Simulation summary

## hydroxylated wurtzite ZnO(0001), with 5.6 bridging OH per nm², tetrakis(ethylmethylamido)hafnium adsorbed, 1.08 nm² cell
r2SCAN+rVV10 results
remark: includes a rearrangement of the surface; the polar slab has an unscreened field
shortest distance from the molecule's Hf to the surface's O: 2.05 Å
shortest distance from the molecule's N to the surface's Zn: 2.06 Å
elongation of the molecule's most stretched Hf-N bond on adsorption: 18 %
net Bader charge of the adsorbed molecule: 0.10 e